PBEsol (partly with r²SCAN force constants) + T-matrix and Boltzmann transport predicts that a Fe interstitial defect in aluminum nitride (AlN) (charge q = 0, 2S = 2, n<sub>def</sub> = 1×10²⁰ cm⁻³) (remark: the same calculation in r2SCAN missed its lab check; leaves out scattering by the defect's spin or reorientation) has a mean defect scattering rate of 2 THz phonons of 1.6 ns⁻¹, a mean defect scattering rate of 3 THz phonons of 44 ns⁻¹, a mean defect scattering rate of 4 THz phonons of 83 ns⁻¹, a mean defect scattering rate of 6 THz phonons of 150 ns⁻¹, a mean defect scattering rate of 8 THz phonons of 120 ns⁻¹ and a mean defect scattering rate of 12 THz phonons of 83 ns⁻¹.

r²SCAN + T-matrix and Boltzmann transport gives Si on N's site in wurtzite GaN (space group P63mc) (charge -1, no free-carrier scattering, 1e20 defects/cm³) (remark: this method missed its lab check on dopants that give free carriers; the defect's scattering is probably a little low; the change in the bonds probably reaches beyond the atoms calculated) a mean defect scattering rate of 1 THz phonons of 0.083 ns⁻¹, a mean defect scattering rate of 1.5 THz phonons of 0.46 ns⁻¹, a mean defect scattering rate of 2 THz phonons of 1.7 ns⁻¹, a mean defect scattering rate of 3 THz phonons of 17 ns⁻¹, a mean defect scattering rate of 4 THz phonons of 110 ns⁻¹ and a mean defect scattering rate of 6 THz phonons of 71 ns⁻¹.

r²SCAN + T-matrix and Boltzmann transport predicts that a Cu interstitial defect in magnesium oxide (MgO) (charge state +1, free-carrier scattering neglected, defect concentration 1 × 10²⁰ cm⁻³) (remark: this method missed its lab check on dopants that give free carriers; the defect's scattering is probably a little low; rough, as an atom is too loosely held to be harmonic) has a mean defect scattering rate of 2 THz phonons of 910 ns⁻¹, a mean defect scattering rate of 3 THz phonons of 570 ns⁻¹, a mean defect scattering rate of 4 THz phonons of 310 ns⁻¹, a mean defect scattering rate of 6 THz phonons of 320 ns⁻¹, a mean defect scattering rate of 8 THz phonons of 180 ns⁻¹ and a mean defect scattering rate of 12 THz phonons of 280 ns⁻¹.

HSE06 (partly with r²SCAN force constants) + T-matrix and Boltzmann transport gives a Ni interstitial defect in cubic boron arsenide (space group F-43m, #216) (neutral point defects, number density 1·10²⁰ cm⁻³) (remark: the same calculation in r2SCAN missed its lab check) a mean defect scattering rate of 1.5 THz phonons of 2.1 ns⁻¹, a mean defect scattering rate of 2 THz phonons of 280 ns⁻¹, a mean defect scattering rate of 3 THz phonons of 15 ns⁻¹, a mean defect scattering rate of 4 THz phonons of 16 ns⁻¹, a mean defect scattering rate of 6 THz phonons of 28 ns⁻¹ and a mean defect scattering rate of 8 THz phonons of 24 ns⁻¹.

HSE06 (partly with r²SCAN force constants) + T-matrix and Boltzmann transport predicts that a Zn interstitial defect in zinc blende boron nitride (charge state +2, free-carrier scattering neglected, defect concentration 1 × 10²⁰ cm⁻³) (remark: the same calculation in r2SCAN missed its lab check on dopants that give free carriers; the defect's scattering is probably a little low; from a small supercell, whose images affect the defect strongly) has a mean defect scattering rate of 3 THz phonons of 1.5 ns⁻¹, a mean defect scattering rate of 4 THz phonons of 13 ns⁻¹, a mean defect scattering rate of 6 THz phonons of 130 ns⁻¹, a mean defect scattering rate of 8 THz phonons of 240 ns⁻¹, a mean defect scattering rate of 12 THz phonons of 100 ns⁻¹ and a mean defect scattering rate of 16 THz phonons of 190 ns⁻¹.

HSE06 (partly with r²SCAN force constants) + T-matrix and Boltzmann transport predicts that a Co-on-C substitution in 4H-silicon carbide (4H polytype, Co displaced from the quasi-cubic C site into a vacancy-interstitial-like configuration, q = -1, defect density 1e20 cm^-3, without phonon-carrier scattering) (remark: the same calculation in r2SCAN missed its lab check on dopants that give free carriers; the defect's scattering is probably a little low; from a small supercell, whose images affect the defect strongly) has a mean defect scattering rate of 2 THz phonons of 0.96 ns⁻¹, a mean defect scattering rate of 3 THz phonons of 6.8 ns⁻¹, a mean defect scattering rate of 4 THz phonons of 40 ns⁻¹, a mean defect scattering rate of 6 THz phonons of 300 ns⁻¹, a mean defect scattering rate of 8 THz phonons of 170 ns⁻¹ and a mean defect scattering rate of 12 THz phonons of 180 ns⁻¹.

HSE06 (partly with r²SCAN force constants) + T-matrix and Boltzmann transport gives a vacancy on Ga's site in gallium arsenide (GaAs) (charge state -3, free-carrier scattering neglected, defect concentration 1 × 10²⁰ cm⁻³) (remark: the same calculation in r2SCAN missed its lab check on dopants that give free carriers; the defect's scattering is probably a little low; the change in the bonds probably reaches beyond the atoms calculated; from a small supercell, whose images affect the defect strongly; a lower structure may have been missed; this charge state may not be the stable one) a mean defect scattering rate of 0.5 THz phonons of 0.13 ns⁻¹, a mean defect scattering rate of 1 THz phonons of 2.6 ns⁻¹, a mean defect scattering rate of 1.5 THz phonons of 21 ns⁻¹, a mean defect scattering rate of 2 THz phonons of 67 ns⁻¹, a mean defect scattering rate of 3 THz phonons of 84 ns⁻¹ and a mean defect scattering rate of 4 THz phonons of 170 ns⁻¹.

PBEsol (partly with r²SCAN force constants) + T-matrix and Boltzmann transport predicts that a Ca-on-Si substitution in zinc blende GeSi (chemically ordered cell, 1E20 defects/cc, each of charge -2, Ca relaxes away from the substitutional site, carrier scattering of phonons omitted) (remark: the same calculation in r2SCAN missed its lab check on dopants that give free carriers; from a small supercell, whose images affect the defect strongly; the real, disordered material conducts heat much less well; rough, as an atom is too loosely held to be harmonic) has a mean defect scattering rate of 0.5 THz phonons of 0.11 ns⁻¹, a mean defect scattering rate of 1 THz phonons of 2.6 ns⁻¹, a mean defect scattering rate of 1.5 THz phonons of 220 ns⁻¹, a mean defect scattering rate of 2 THz phonons of 140 ns⁻¹, a mean defect scattering rate of 3 THz phonons of 110 ns⁻¹ and a mean defect scattering rate of 4 THz phonons of 97 ns⁻¹.

PBEsol (partly with r²SCAN force constants) + T-matrix and Boltzmann transport predicts that a Ti-on-Ga substitution in monoclinic gallium oxide (1×10²⁰ defects per cm³ on octahedral gallium sites, each of charge +1, ignoring scattering by free electrons and holes) (remark: the same calculation in r2SCAN missed its lab check on dopants that give free carriers; the defect's scattering is probably a little low; the change in the bonds probably reaches beyond the atoms calculated; the longest shear waves are probably too slow) has a mean defect scattering rate of 1 THz phonons of 0.080 ns⁻¹.

PBEsol (partly with r²SCAN force constants) + T-matrix and Boltzmann transport predicts that a Cu interstitial defect in cubic carbon (C) (space group Fd-3m, #227) (charge state +1, free-carrier scattering neglected, defect concentration 1 × 10²⁰ cm⁻³) (remark: the same calculation in r2SCAN missed its lab check on dopants that give free carriers; from a small supercell, whose images affect the defect strongly; rough, as a distortion around the defect is nearly unstable) has a mean defect scattering rate of 4 THz phonons of 30 ns⁻¹, a mean defect scattering rate of 6 THz phonons of 27 ns⁻¹, a mean defect scattering rate of 8 THz phonons of 45 ns⁻¹, a mean defect scattering rate of 12 THz phonons of 180 ns⁻¹, a mean defect scattering rate of 16 THz phonons of 280 ns⁻¹ and a mean defect scattering rate of 24 THz phonons of 190 ns⁻¹.

HSE06 (partly with r²SCAN force constants) + T-matrix and Boltzmann transport gives a Cr-on-Be substitution in wurtzite beryllium oxide (charge state -1, 5 unpaired electrons, free-carrier scattering neglected, defect concentration 1 × 10²⁰ cm⁻³) (remark: the same calculation in r2SCAN missed its lab check on dopants that give free carriers; the defect's scattering is probably a little low; leaves out scattering by the defect's spin or reorientation) a mean defect scattering rate of 3 THz phonons of 11 ns⁻¹, a mean defect scattering rate of 4 THz phonons of 460 ns⁻¹, a mean defect scattering rate of 6 THz phonons of 61 ns⁻¹, a mean defect scattering rate of 8 THz phonons of 63 ns⁻¹, a mean defect scattering rate of 12 THz phonons of 120 ns⁻¹ and a mean defect scattering rate of 16 THz phonons of 150 ns⁻¹.

PBEsol (partly with r²SCAN force constants) + T-matrix and Boltzmann transport gives a W-on-Ga substitution in gallium phosphide (GaP) (charge state +1, 2 unpaired electrons, free-carrier scattering neglected, defect concentration 1 × 10²⁰ cm⁻³) (remark: the same calculation in r2SCAN missed its lab check on dopants that give free carriers; the defect's scattering is probably a little low; leaves out scattering by the defect's spin or reorientation; from a small supercell, whose images affect the defect strongly) a mean defect scattering rate of 0.5 THz phonons of 0.038 ns⁻¹, a mean defect scattering rate of 1 THz phonons of 0.78 ns⁻¹, a mean defect scattering rate of 1.5 THz phonons of 7.2 ns⁻¹, a mean defect scattering rate of 2 THz phonons of 68 ns⁻¹ and a mean defect scattering rate of 3 THz phonons of 54 ns⁻¹.

PBEsol (partly with r²SCAN force constants) + T-matrix and Boltzmann transport predicts that La on Al's site in zinc-blende AlAs (space group F-43m) (neutral, 1e20 defects/cm³) (remark: the same calculation in r2SCAN missed its lab check; from a small supercell, whose images affect the defect strongly) has a mean defect scattering rate of 0.5 THz phonons of 1.0 ns⁻¹, a mean defect scattering rate of 1 THz phonons of 140 ns⁻¹, a mean defect scattering rate of 1.5 THz phonons of 30 ns⁻¹, a mean defect scattering rate of 2 THz phonons of 84 ns⁻¹, a mean defect scattering rate of 3 THz phonons of 75 ns⁻¹ and a mean defect scattering rate of 4 THz phonons of 57 ns⁻¹.

r²SCAN + T-matrix and Boltzmann transport predicts that a Sb-on-B substitution in c-boron phosphide (neutral point defects, number density 1·10²⁰ cm⁻³) (remark: this method missed its lab check; rough, as its electronic state depends on the k-points) has a mean defect scattering rate of 1.5 THz phonons of 1.7 ns⁻¹, a mean defect scattering rate of 2 THz phonons of 30 ns⁻¹, a mean defect scattering rate of 3 THz phonons of 100 ns⁻¹, a mean defect scattering rate of 4 THz phonons of 29 ns⁻¹, a mean defect scattering rate of 6 THz phonons of 71 ns⁻¹ and a mean defect scattering rate of 8 THz phonons of 120 ns⁻¹.

PBEsol (partly with r²SCAN force constants) + T-matrix and Boltzmann transport predicts that a Hf-on-Al substitution in α-alumina (charge 0, 1 unpaired e⁻, defect conc. 1E20/cm³) (remark: the same calculation in r2SCAN missed its lab check; leaves out scattering by the defect's spin or reorientation; the force constants are rough; sensitive to a small gap between the defect's levels) has a mean defect scattering rate of 2 THz phonons of 6.5 ns⁻¹, a mean defect scattering rate of 3 THz phonons of 300 ns⁻¹, a mean defect scattering rate of 4 THz phonons of 310 ns⁻¹, a mean defect scattering rate of 6 THz phonons of 75 ns⁻¹, a mean defect scattering rate of 8 THz phonons of 89 ns⁻¹ and a mean defect scattering rate of 12 THz phonons of 130 ns⁻¹.

PBEsol (partly with r²SCAN force constants) + T-matrix and Boltzmann transport predicts that a Fe interstitial defect in cubic indium oxide (charge state +3, 5 unpaired electrons, free-carrier scattering neglected, defect concentration 1 × 10²⁰ cm⁻³) (remark: the same calculation in r2SCAN missed its lab check on dopants that give free carriers; the defect's scattering is probably a little low; leaves out scattering by the defect's spin or reorientation; rough, as an atom is too loosely held to be harmonic) has a mean defect scattering rate of 0.5 THz phonons of 3.7 ns⁻¹, a mean defect scattering rate of 1 THz phonons of 600 ns⁻¹, a mean defect scattering rate of 1.5 THz phonons of 70 ns⁻¹, a mean defect scattering rate of 2 THz phonons of 99 ns⁻¹, a mean defect scattering rate of 3 THz phonons of 150 ns⁻¹ and a mean defect scattering rate of 4 THz phonons of 140 ns⁻¹.

HSE06 (partly with r²SCAN force constants) + T-matrix and Boltzmann transport predicts that Sb on Si's site in beta-Si3N4 (space group P63/m) (charge +1, no free-carrier scattering, 1e20 defects/cm³) (remark: the same calculation in r2SCAN missed its lab check on dopants that give free carriers; the defect's scattering is probably a little low; this method makes the pure crystal's conductivity far too high) has a mean defect scattering rate of 2 THz phonons of 2.9 ns⁻¹, a mean defect scattering rate of 3 THz phonons of 49 ns⁻¹, a mean defect scattering rate of 4 THz phonons of 270 ns⁻¹, a mean defect scattering rate of 6 THz phonons of 140 ns⁻¹, a mean defect scattering rate of 8 THz phonons of 120 ns⁻¹ and a mean defect scattering rate of 12 THz phonons of 120 ns⁻¹.

PBEsol (partly with r²SCAN force constants) + T-matrix and Boltzmann transport predicts that interstitial H in zinc-blende AlP (space group F-43m) (charge +1, no free-carrier scattering, 1e20 defects/cm³) (remark: the same calculation in r2SCAN missed its lab check on dopants that give free carriers; the defect's scattering is probably a little low; rough, as an atom is too loosely held to be harmonic; rough, as it relaxed to another structure than r2SCAN's; that move may be an artifact of one k-point) has a mean defect scattering rate of 1 THz phonons of 1.5 ns⁻¹, a mean defect scattering rate of 1.5 THz phonons of 24 ns⁻¹, a mean defect scattering rate of 2 THz phonons of 190 ns⁻¹, a mean defect scattering rate of 3 THz phonons of 74 ns⁻¹, a mean defect scattering rate of 4 THz phonons of 63 ns⁻¹ and a mean defect scattering rate of 6 THz phonons of 71 ns⁻¹.

HSE06 (partly with r²SCAN force constants) + T-matrix and Boltzmann transport predicts that a F-on-P substitution in indium phosphide (InP) (off-centre F configuration, q = +2, n<sub>def</sub> = 1 × 10^20 cm^-3, phonon–electron scattering omitted) (remark: the same calculation in r2SCAN missed its lab check on dopants that give free carriers; the defect's scattering is probably a little low; rough, as a distortion around the defect is nearly unstable) has a mean defect scattering rate of 0.5 THz phonons of 0.45 ns⁻¹, a mean defect scattering rate of 1 THz phonons of 21 ns⁻¹, a mean defect scattering rate of 1.5 THz phonons of 97 ns⁻¹, a mean defect scattering rate of 2 THz phonons of 66 ns⁻¹ and a mean defect scattering rate of 3 THz phonons of 67 ns⁻¹.

r²SCAN + T-matrix and Boltzmann transport predicts that Sb on a lattice site in germanium (Ge) (charge state +1, free-carrier scattering neglected, defect concentration 1 × 10²⁰ cm⁻³) (remark: this method missed its lab check on dopants that give free carriers) has a mean defect scattering rate of 0.5 THz phonons of 0.0065 ns⁻¹, a mean defect scattering rate of 1 THz phonons of 0.14 ns⁻¹, a mean defect scattering rate of 1.5 THz phonons of 1.6 ns⁻¹, a mean defect scattering rate of 2 THz phonons of 22 ns⁻¹, a mean defect scattering rate of 3 THz phonons of 15 ns⁻¹ and a mean defect scattering rate of 4 THz phonons of 4.4 ns⁻¹.

PBEsol (partly with r²SCAN force constants) + T-matrix and Boltzmann transport gives a P-on-Sb substitution in aluminum antimonide (AlSb) (neutral point defects, number density 1·10²⁰ cm⁻³) (remark: the same calculation in r2SCAN missed its lab check) a mean defect scattering rate of 0.5 THz phonons of 0.052 ns⁻¹, a mean defect scattering rate of 1 THz phonons of 1.0 ns⁻¹, a mean defect scattering rate of 1.5 THz phonons of 11 ns⁻¹, a mean defect scattering rate of 2 THz phonons of 54 ns⁻¹ and a mean defect scattering rate of 3 THz phonons of 130 ns⁻¹.

HSE06 (partly with r²SCAN force constants) + T-matrix and Boltzmann transport gives a Ni interstitial defect in silicon (Si) (neutral point defects, number density 1·10²⁰ cm⁻³) (remark: the same calculation in r2SCAN missed its lab check; rough, as an atom is too loosely held to be harmonic) a mean defect scattering rate of 1 THz phonons of 19 ns⁻¹, a mean defect scattering rate of 1.5 THz phonons of 0.89 ns⁻¹, a mean defect scattering rate of 2 THz phonons of 2.8 ns⁻¹, a mean defect scattering rate of 3 THz phonons of 49 ns⁻¹, a mean defect scattering rate of 4 THz phonons of 90 ns⁻¹ and a mean defect scattering rate of 6 THz phonons of 130 ns⁻¹.

PBEsol (partly with r²SCAN force constants) + T-matrix and Boltzmann transport gives a Li-on-Zn substitution in rhombohedral indium gallium zinc oxide (ZnInGaO<sub>4</sub>) (space group R3m, #160) (ordered approximant, net defect charge -1 e, 1×10²⁶ defects/m³, e-ph scattering omitted) (remark: the same calculation in r2SCAN missed its lab check on dopants that give free carriers; the defect's scattering is probably a little low; the real, disordered material conducts heat much less well) a mean defect scattering rate of 0.5 THz phonons of 0.0067 ns⁻¹, a mean defect scattering rate of 1 THz phonons of 0.12 ns⁻¹, a mean defect scattering rate of 1.5 THz phonons of 0.62 ns⁻¹, a mean defect scattering rate of 2 THz phonons of 2.6 ns⁻¹, a mean defect scattering rate of 3 THz phonons of 22 ns⁻¹ and a mean defect scattering rate of 4 THz phonons of 38 ns⁻¹.